First-principles data

formula, case, functional, remark, result
"hydroxylated monoclinic HfO₂(1̄11) surface (2.3 terminal OH/nm², 2.3 bridging OH/nm²)", "Hf atom (in C8H20HfN2; bonded to 2 N, and to 4 O of the surface) of the adsorbed product of the step O-H* + O-Hf(NEt2)3* → (O)2Hf(NEt2)2* + HNEt2 (earlier: Hf(NEt2)4 binds at O-H and loses NEt2 as HNEt2), surface concentration Γ = 0.76 nm⁻²", r²SCAN ΔSCF on r²SCAN+rVV10 geometries, not checked against measurements; the product may have lower forms; less sure for a transition metal in a compound, core-level Hf 4f7/2 binding-energy shift (relative to Hf bonded to 4 N in gaseous Hf(NEt2)4) 0.29 eV; initial-state part of the Hf 4f7/2 shift (relative to Hf bonded to 4 N in gaseous Hf(NEt2)4) 1.00 eV; final-state (screening) part of the Hf 4f7/2 shift (relative to Hf bonded to 4 N in gaseous Hf(NEt2)4) -0.71 eV
"dehydrated amorphous SiO₂ with strained, exposed Si sites and 1.4 free OH/nm²", "surface O atom (bonded to Si, and to C of the adsorbate; 0.2 Å below the adsorbate-free surface's top heavy atom) beside reacted acetone (inserted into a surface Si-O bond), surface concentration Γ = 0.69 nm⁻²", PBEsol ΔSCF on r²SCAN+rVV10 geometries, "its lab check passed, but had no case like this; one small patch, and a learned potential made the glass; the surface is metastable, as it has a lower form; other products may be lower", "O 1s core ionization energy (relative to the vacuum level of the surface with no adsorbate, calibrated using one experimental peak) 538.02 eV; ΔE_B(O 1s) relative to the substrate line -0.15 eV"
SiHCl₃(ads) → SiHCl₂(ads) + Cl(ads) on Si-terminated tetragonal MoSi₂(112), -, rev-vdW-DF2, -, "Cl–Si distance in the transition state, breaking bond 2.26 Å; TS imaginary mode frequency with a frozen slab (absolute value) 161 cm^-1; net atomic Bader charges summed over the adsorbate in the transition state -0.29 e; ZPE correction to the forward barrier -0.06 eV"
"(110) face of zinc-blende ZnS covered with one H₂S per outermost zinc atom, with one in three molecules dissociated into SH and H", "band of the rock of SH2 bonded to Zn (mixed with the wag of SH2 bonded to Zn; the higher in wavenumber of 2 such; one mode per cell), 1.2 nm² per periodic cell", GGA-PBEsol, -, harmonic wavenumber 696 cm^-1
amorphous InGaZnO₄ cooled from the melt at 270 K/ps, "O atom (bonded to 2 Ga and 2 Zn; 3.38 Å from the defect) at an O vacancy (charge +2; the missing O was bonded to 1 In, 1 Ga and 1 Zn; nearest metals Zn at 1.7 Å, In at 2.1 Å, Ga at 2.9 Å, Zn at 3.2 Å and Zn at 3.5 Å)", r²SCAN, "not checked against measurements; a learned potential made the glass; includes a lasting rearrangement of the glass; without the cell's charged background, about 0.2 eV higher per unit of positive charge; with the core hole its sign may differ", "O 1s binding energy shift in the initial-state approximation, relative to the O mean in the pristine film 0.54 eV; initial-state O 1s core-level shift (CLS) from the same atom's binding energy in the pristine structure 0.16 eV"
"Ge monolayer on Si(001)-(2×1), bare except at the reaction site", "reaction SiH2* → Si* + H2(g) (elimination from an adsorbed fragment; the group's H leaves with one of its own H atoms) bridging the two atoms of one dimer (Ge and Ge), in-plane supercell area 2.36 nm²", RPBE//r²SCAN+rVV10, not checked against measurements; a higher saddle may lie on the way, E_a 1.68 eV; reverse activation energy from the adsorbed products 0.50 eV
"one Zn atom on free-standing monolayer 1T-PtS2 with two S vacancies, one in each face and as close as they can be", -, r²SCAN+rVV10, not checked against measurements; the empty opening is metastable, penetration barrier through the sheet from the most stable site 1.03 eV
gas-phase ion-pair formation e⁻ + Sn(OEt) → Sn⁻ + OEt⁺ (rearranged) + e⁻, -, ωB97M-V//ωB97X-D3(BJ), not checked against measurements, thermodynamic threshold (T = 0 K) 8.24 eV
N₂O/W(110), -, optB88-vdW//rev-vdW-DF2, "the same calculation in rev-vdW-DF2 missed its lab check; some starts fell apart, so it may be short-lived", "adsorption energy ΔE_ads (exothermic negative) -0.72 eV; formation energy referenced to gas-phase NH₃, H₂O and H₂ 3.58 eV"
4-atom Ti cluster on bare distorted cubic TaN(100), -, GGA-PBEsol, "a soft, vacancy-free slab, unlike the real crystal; the same calculation in r2SCAN+rVV10 missed its lab check; reactions weren't searched for, so a lower one may exist", energy difference E(surface bonds broken) − E(lowest intact form) -1.49 eV
"dissociative electron ionisation of an isolated NiOF molecule giving neutral NiO, F⁺ and 2 outgoing electrons", -, B2GP-PLYP-D3(BJ)//ωB97X-D3(BJ), not checked against measurements; the double hybrid and the other functionals disagree; spin-contaminated, thermodynamic threshold (T = 0 K) 22.96 eV
Σ65 (11 3 0)[001] symmetric tilt grain boundary in bcc Mo, -, GGA-PBEsol, not checked against measurements, separation energy 4.90 J/m2
attack of H₂O₂ on the oxidized titanium nitride surface model Ti(OH)₃-NHTi(OH)₃ in water that cleaves Ti–N and leaves O–O intact, "3 additional explicit water molecules, 1 M etchant, pathway in which the metal first binds the incoming group", ωB97M-V/SMD//B3LYP-D4, "this method missed its lab check; includes the metal's uptake of water; the metal may hold too few waters; forms with a further bridge, which can be much lower, were left out", "electronic energy ΔE of the prereaction complex referenced to the free reactants -81.0 kJ/mol; relative electronic energy of TS1 (Ti–O bond forming, separated reactants = 0) -69.9 kJ/mol; electronic energy of the 1st intermediate (target bond intact, non-water ligand added to the metal) minus the sum of the electronic energies of the isolated reactants -97.0 kJ/mol; electronic energy of TS2 (H transfer) relative to the separated reactants -57.3 kJ/mol; electronic energy of the second intermediate (bond intact, new non-water ligand on the metal) relative to separated reactants -80.9 kJ/mol; electronic energy of the third transition state relative to the separated reactants (Ti-O forms and H transfer) -81.5 kJ/mol"
gas-phase oxidative addition Rh(acac)(CO) + N2H4 → Rh(acac)(NH2)2(CO), acac: acetylacetonate, ωB97M-V//ωB97X-D3(BJ), spin-contaminated, Eckart tunneling correction factor for the highest transition state at 100 °C 2.2; Eckart tunneling correction factor for the highest transition state at 200 °C 1.6; Eckart tunneling correction factor for the highest transition state at 300 °C 1.4; Eckart tunneling correction factor for the highest transition state at 400 °C 1.3
bare Ru(0001), "band of the antisymmetric C-H stretch of CH3 bonded to C (2 modes per cell) at the reacting site after the step EtSH → SEt* + H* (EtSH dissociates at a bond to H), 1.0 nm² cell", r²SCAN+rVV10, not checked against measurements; the product may have lower forms, "integrated IR absorption intensity per cell, polarised along the surface normal 7.6 km/mol"
gas-phase reaction AlMe2Cl(NCMe) → AlMe2Cl + MeCN, NCMe: acetonitrile, ωB97M(2)//PBE0-D3(BJ), this method missed its lab check, DH_298 (bond dissociation enthalpy) 80.9 kJ/mol